DFT results

two-atom system of uncharged K and W in free space, lowest electronic state located, positive if the negative end points away from W | scalar-relativistic r²SCAN | dipole moment at R = 0.3 Å: -0.97 D | dipole moment at R = 0.35 Å: -2.70 D | dipole moment at R = 0.4 Å: -1.80 D | dipole moment at R = 0.45 Å: -1.89 D | dipole moment at R = 0.5 Å: -1.99 D | dipole moment at R = 0.6 Å: -1.70 D